Calculated properties

PBEsol ΔSCF on r²SCAN+rVV10 geometries predicts that a Cl atom (in Cl3Zr; bonded to Zr) of the adsorbed product of the step O-H* + ZrCl4 → O-ZrCl3* + HCl on hydroxylated hexagonal La<sub>2</sub>O<sub>3</sub>(0001) surface at a coverage of 10.0 OH nm⁻² (0.83 nm⁻² coverage) (remark: not checked against measurements; one of several forms of this termination; the surface is metastable, as it has a lower form; the product may have lower forms; a little less sure, as it converged slowly) has a Cl 2p3/2 binding energy minus that of Cl bonded to Zr in gaseous ZrCl<sub>4</sub> of -4.08 eV.
r²SCAN ΔSCF on r²SCAN+rVV10 geometries gives a Cl atom (bonded to Ti, and to Zr of the surface; one of 3 alike) of intact adsorbed TiCl4 on ZrO<sub>2</sub>(-111) (monoclinic, clean surface) (0.75 nm⁻² coverage) (remark: not checked against measurements) a Cl 2p3/2 binding energy minus that of Cl bonded to Ti in gaseous TiCl<sub>4</sub> of -2.00 eV, a Cl 2p3/2 BE shift, initial-state part (reference: Cl bonded to Ti in gas-phase TiCl<sub>4</sub>) of -0.79 eV and a final-state effect on the Cl 2p3/2 core-electron binding energy shift from Cl bonded to Ti in gaseous TiCl<sub>4</sub> of -1.21 eV.